Simulation summary

According to r²SCAN+D3, As27Ge7Se56.1Te9.9 glass (remark: a learned potential made the glass) has an energy of formation (E_form) of -0.039 eV per atom. According to r²SCAN+D3, amorphous Ge19As14Se34.8Te32.2 (remark: a learned potential made the glass) has an energy of formation (E_form) of -0.032 eV per atom.